Calculated properties

hcp Pd
functional: LDA
N(E) within ~0.2 eV of EF: 2.303 states/eV per atom
average band velocity magnitude at EF: 2.525 10⁵ m/s

ZrNiGe2 [Pmn21], (100) surface, 3.9 Å film
functional: RPBE
remark: doubtful
N(E) within ~0.2 eV of EF: 0.456 states/eV per atom